1. ordered Ge0.4Si0.6 (Imma, No. 74), Si_i^{0}, 50-site supercell: DFT (r2SCAN) calculated largest energy gap near the Fermi level 0.562 eV, calculated highest occupied to lowest unoccupied eigenvalue gap 0.000 eV
2. CuGe4La2NiRu2 (C222, No. 21): DFT (PBEsol) polycrystalline longitudinal elastic wave velocity v_l 4.755 km s⁻¹, isotropic aggregate V_S 2.503 km s⁻¹, Debye temperature (elastic) 319.1 K
3. FrI4Tl3 (Cmmm, No. 65), V_Tl^{0} (site 1 of 2), 32-site supercell: DFT (r2SCAN) mean radial displacement of the defect's first coordination shell (positive outward) -0.021 Å, largest host-atom relaxation distance 0.137 Å
4. P2Pt2SrY (P-3m1, No. 164), B_i^{0}, 24-site supercell: HISS density of states within about 0.4 eV of the Fermi energy 0.243 states/eV per atom
5. AlGa3SSe3 (P3m1, No. 156), Cl_Se (site 6 of 6), on 1 of 18 sublattice sites: r2SCAN+rVV10 (remark: doubtful) total magnetic moment per cell 0.125 μ_B, maximum local spin moment 0.011 μ_B
6. Ir2MgSn2, thin (10-10)-oriented layer, about 12 Å thick, orientation given in the ordered crystal's axes, with cobalt in place of the outermost iridium: DFT (r2SCAN) (remark: doubtful) work function Φ 4.46 eV
7. AlN6Sc5 (P-3m1, No. 164), Cd_Sc (site 3 of 3), on 1 of 20 sublattice sites: SevenNet-l3i5+D3(BJ) (machine-learned potential) substitution energy 5.85 eV
8. AgAl4Cu2Ir (P3m1, No. 156), Al_Cu^{0} (13-fold site), 32-site supercell: OFR2 density of states within about 0.4 eV of the Fermi energy 0.241 states/eV per atom
9. Hf4ZrSe10 (C2/m), sheet, 2 layers: DFT-LDA ionization potential 5.71 eV
10. Hf2Se3Te3Ti (P3m1, No. 156), Bi_Te (site 1 of 3), on 1 of 12 sublattice sites: r2SCAN+D3(BJ) length of lattice vector a 3.767 Å, cell parameter along the c axis 19.62 Å, average bond length at the dopant site (3 nearest neighbors) 3.041 Å, ΔV/V (per-atom volumes) -0.306 %
11. Pd8InGa2 (Immm), (001) surface, 18.2 Å film: DFT (PBEsol) work function Φ 4.94 eV
12. NbSe4Te4W3 (Pm, No. 6), Nb_Te^{0} (site 2 of 4), vs. pure elements, 24 atoms/cell: r2SCAN+rVV10 E_f 2.64 eV
13. PtNi3 (Cmmm), neutral Ni vacancy (site 2 of 3), 32-atom cell, Ni-rich: DFT (PBEsol) E_f 1.53 eV
14. AgLa2P4Pd3 (P-4m2, No. 115), Pd_Ag^{0}, 40-site supercell: DFT (r2SCAN) density of states within about 0.4 eV of the Fermi energy 0.323 states/eV per atom
15. FrZnAs (P-6m2), (11-20) surface, 8.5 Å film: DFT (PBEsol) specific surface energy 0.32 J/m2
16. ordered GaP0.375As0.625 (Cm, No. 8), Se_P (site 3 of 3), on 1 of 6 sublattice sites: SevenNet-l3i5 (machine-learned potential) substitution energy -0.21 eV
17. CsNa2H3 (Immm): PBEsol+D3(BJ) calculated largest energy gap near the Fermi level 2.720 eV, calculated highest occupied to lowest unoccupied eigenvalue gap 2.720 eV
18. CaMg8Y3 (P3m1, No. 156): DFT (r2SCAN) density of states within about 0.4 eV of the Fermi energy 0.862 states/eV per atom
19. CaLa2O6Zr (P2_1/c, No. 14): hybrid DFT (HSE06) closest atom–atom distance 2.078 Å
20. OSi10Sr10 (C2/m, No. 12): r2SCAN+D3(BJ)+SOC density of states within about 0.4 eV of the Fermi energy 0.283 states/eV per atom
21. SeSr3Te2 (P-3m1, No. 164): DD-PBE0 calculated E_gap 2.67 eV
22. Br6NaTa (C2/m, No. 12): DFT (r2SCAN) calculated minimum vertical band gap 2.295 eV
23. Li5N4Re (010) (Pmmn, No. 59), 6.7 Å thick film: DFT (r2SCAN) ionization potential 4.09 eV
24. AgSeTeY (Cmm2, No. 35), Se_Ag^{0}, 32-site supercell: hybrid DFT (HSE06) calculated largest energy gap near the Fermi level 1.301 eV, calculated highest occupied to lowest unoccupied eigenvalue gap 0.000 eV